Calculated properties

ordered Cd0.8Hg0.2S0.8Te0.2 (I-4m2) by r²SCAN+D3(BJ)-ATM → E_form -0.6 eV atom⁻¹
InGaTe2 (R-3m) by PET-MAD-S 1.6 (machine-learned potential) → E_form -0.3 eV atom⁻¹